hexagonal Y3RhGa3Si2 in P-62m, No. 189 was studied in DFT-r2SCAN, where its mean interband ε2 from 800 to 2500 nm equals 16.

Within DFT-r2SCAN, tetragonal Rh2ZrGa in I4/mmm, No. 139 is found to have a mean interband ε2 from 800 to 2500 nm of 15.

Within r2SCAN+rVV10, hexagonal Ba2PtAuAs2 in P-6m2, No. 187 is found to have a mean interband ε2 from 800 to 2500 nm of 13.

Within DFT-r2SCAN, hexagonal BaGaGe in P-6m2, No. 187 is found to have a mean interband ε2 from 800 to 2500 nm of 9.3.

tetragonal Ca2HfPt4Ge3 in P-4m2, No. 115 was studied in DFT-r2SCAN, where its mean interband ε2 from 800 to 2500 nm equals 28.

orthorhombic MnPt5 in Cmmm, No. 65 was studied in DFT-r2SCAN, where its mean interband ε2 from 800 to 2500 nm equals 66.

Sc6Sb5Se in C2/m was studied in DFT-r2SCAN, where its mean interband ε2 from 800 to 2500 nm equals 9.7.

Within DFT-r2SCAN, Ta5Rh4Pd in P4/mmm is found to have a mean interband ε2 from 800 to 2500 nm of 30.